Simulation summary

Formula, Symmetry, Functional, Colour CIELAB (L*), Colour CIELAB (a*), Colour CIELAB (b*), Colour CIELAB (C*)
Ba3PdGa3, Cmcm, r²SCAN, 75, -2, 2, 3
ZrRu2RhB, P4/mmm, r²SCAN, 75, 2, -7, 8
Zr2Fe3Ir, R-3m, r²SCAN, 80, 2, 4, 4
LaRhPdGa2, I-4m2, r²SCAN, 77, 2, 4, 5
NbNiB3, Cmcm, r²SCAN, 79, -2, 4, 4
InTeSe3, P21/m, r2SCAN+rVV10, 74, -1, 1, 1
La3Cu2Au4, C2/m, r²SCAN, 77, 14, 9, 17
Sr2La4Sn3O2, I4/mmm, r²SCAN, 70, -4, -3, 5